formula & space group & system & theory & In site moment, m(In) [Bohr magnetons] & relaxation volume [Å3] & minimum In-V distance [Å] & minimum In-Al distance [Å] \\
\hline
vanadium aluminum carbide (V$_{2}$AlC) & P6$_{3}$/mmc & single additional In atom, having replaced one Al by kick-out, that Al pushed off its site & r2SCAN meta-GGA & 0 & 21.5 & 2.74 & 2.91 \\